First-principles data

| crystal | system | method | remark | F-P distance at the transition state (a bond that the reaction breaks) [Å] | lower bound on the transition state's imaginary frequency [cm-1] |
|---|---|---|---|---|---|
| bare amorphous HfO2 | etch step PF3(g) → F (on 1 Hf) + PF2 (on 1 O) (PF3 breaking its P-F bond), 1.19 nm² cell | r2SCAN+rVV10 | one patch of a glass that a learned potential made | 1.95 | 110 |